{"compound": "tetragonal CFN", "space_group": "P4/nmm", "method": "DSH", "theoretical bandgap energy [eV]": 10.94}
{"compound": "rhombohedral PbInAsSe", "space_group": "R3m", "method": "HSE06", "theoretical bandgap energy [eV]": 0.82}